Computed values

r²SCAN-D4//ωB97X-D3(BJ) gives the gas-phase ion-pair formation e⁻ + SnH(NMe2) → Sn(NMe2)⁺ + H⁻ + e⁻ (remark: not checked against measurements) a reaction threshold energy from thermochemistry at 0 K of 8.38 eV.